Computed values

## B1 MgO, Zn_{i} center, q = +2
r²SCAN results
on-site IFC of Zn (isotropic): 23.9 eV/Å²

## zinc-blende CdTe, Zn_{Cd} center, uncharged
r²SCAN results
remark: a lower structure may have been missed; this charge state may not be the stable one
on-site IFC of Zn (isotropic): 4.4 eV/Å²